Ga3BN3P in P3m1, neutral P vacancy, 32-atom cell, from the pure elements
functional: GGA-PBEsol
E_form: 3.91 eV

GaB4P5 in R3m, neutral H interstitial, 30-atom cell, from the pure elements
functional: GGA-PBEsol
remark: doubtful: it relaxed to a cell whose proportions differ from the given one's by over 8%
E_form: 1.32 eV

Sn3GeS4Se4, neutral Se vacancy (V_{Se}) (site 1 of 4) in a sheet, 36 atoms per supercell, pure elements as reference
functional: GGA-PBEsol
E_form: 0.99 eV

HfZrSbAs in P-6m2, neutral As vacancy, 32-atom cell, from the pure elements
functional: HSE
remark: doubtful: it includes the strain energy of another functional's geometry
E_form: 4.77 eV

MgZn2SSe2 in I-4m2, #119, neutral S on the Mg site (S_{Mg}), 54 atoms per supercell, pure elements as reference
functional: r2SCAN+D3(BJ)-ATM+SOC
remark: doubtful: it includes the strain energy of another functional's geometry
E_form: 4.68 eV

In3GaAs4 in P3m1, #156, neutral In vacancy (V_{In}) (site 2 of 3), 32 atoms per supercell, pure elements as reference
functional: r2SCAN+SOC
remark: doubtful: it includes the strain energy of another functional's geometry
E_form: 3.66 eV

Ta2O5 in Cmcm, #63, neutral H in an interstitial position (H_{i}), O-rich limit, 42-atom supercell
functional: DFT-LDA
remark: doubtful: it includes the strain energy of another functional's geometry
E_form: -0.26 eV

YNi3Zn2 in Cmmm, #65, neutral O in an interstitial position (O_{i}), 36 atoms per supercell, pure elements as reference
functional: HSE
remark: doubtful: it includes the strain energy of another functional's geometry
E_form: -1.38 eV

CoAlSi in F-43m, #216, neutral Si vacancy (V_{Si}), 24 atoms per supercell, pure elements as reference
functional: HSE
remark: doubtful: it includes the strain energy of another functional's geometry
E_form: 3.13 eV

Pb6SnSe4Te3 in Cm, #8, neutral Se on the Pb site (Se_{Pb}) (site 4 of 6), 42 atoms per supercell, pure elements as reference
functional: GGA-PBEsol
remark: doubtful
E_form: 2.20 eV

Li4RuH6 in R-3c, #167, neutral H vacancy (V_{H}), 44 atoms per supercell, pure elements as reference
functional: GGA-PBEsol
E_form: 1.74 eV

Pd3Au4Cu in C2/m, #12, neutral Au vacancy (V_{Au}) (next to 4 Au, 3 Cu and 5 Pd), 32 atoms per supercell, pure elements as reference
functional: GGA-PBEsol
E_form: 1.49 eV

Ti3Co4Cu in R-3m, #166, neutral Cu on the Ti site (Cu_{Ti}) (8-fold site), 32 atoms per supercell, pure elements as reference
functional: GGA-PBEsol
E_form: 1.02 eV

Pt11Al5 in P2/m, #10, neutral Al vacancy (V_{Al}) (next to 2 Al and 10 Pt), Pt-rich limit, 32-atom supercell
functional: GGA-PBEsol
E_form: 0.67 eV

InB3P2As2 in Amm2, neutral As vacancy, 72-atom cell, from the pure elements
functional: HSE
remark: doubtful: it includes the strain energy of another functional's geometry
E_form: 0.13 eV

Sr2Rh3Sn in R-3m, #166, neutral Rh vacancy (V_{Rh}), 24 atoms per supercell, pure elements as reference
functional: SG4
remark: doubtful: it includes the strain energy of another functional's geometry
E_form: 1.01 eV

SnTiNb2S8, neutral S vacancy (V_{S}) (site 6 of 8) in a sheet, 36 atoms per supercell, pure elements as reference
functional: GGA-PBEsol
E_form: 0.72 eV

MgCuSb in Cmc21, #36, neutral Mg on the Cu site (Mg_{Cu}), 24 atoms per supercell, pure elements as reference
functional: r²SCAN
E_form: 0.72 eV

Ca2Pt4Zn3Ga in P-4m2, #115, neutral Ca vacancy (V_{Ca}), 30 atoms per supercell, pure elements as reference
functional: r2SCAN+SOC
remark: doubtful: it includes the strain energy of another functional's geometry
E_form: 3.75 eV

Ti3TaAl4 in C2/m, #12, neutral H in an interstitial position (H_{i}), 32 atoms per supercell, pure elements as reference
functional: HSE
remark: doubtful: it includes the strain energy of another functional's geometry
E_form: -0.04 eV

PbCd5S3Se3 in Cm, #8, neutral native Se interstitial (Se_{i}), 36 atoms per supercell, pure elements as reference
functional: DFT-LDA
remark: doubtful: it includes the strain energy of another functional's geometry
E_form: 0.77 eV

HfZn8 in I4/mmm, #139, neutral C in an interstitial position (C_{i}), Hf-rich limit, 27-atom supercell
functional: GGA-PBEsol
E_form: 1.39 eV

MgAuF5 in P-1, #2, neutral Au vacancy (V_{Au}), 28 atoms per supercell, pure elements as reference
functional: SevenNet-0 (machine-learned potential)
E_form: 5.13 eV

ScCu2O4 in I41/a, #88, neutral O vacancy (V_{O}), 28 atoms per supercell, pure elements as reference
functional: r²SCAN
E_form: 2.04 eV